Sn3S2Se4 in C2/m, monoclinic, two-dimensional crystal, 1-layer slab | SevenNet-0+D3(BJ) (machine-learned potential) | formation energy -0.4 eV per atom